Computed values

- (2×2) phase of fcc-site O on Ir(111) at 1/4 ML coverage, surface Ir atom (bonded to H and 12 Ir; 3.5 Å below the adsorbate-free surface's top heavy atom) beside reacted Ta(NMe2)5 (split into C10H28N5Ta (on Ir and O) and 2 × H (on Ir)), surface coverage 0.98 nm⁻²: r2SCAN+rVV10 (remark: other products may be lower) Ir–H bond length 1.81 Å, minimum Ir–Ir bond length 2.62 Å, length of the longest iridium–iridium bond 3.10 Å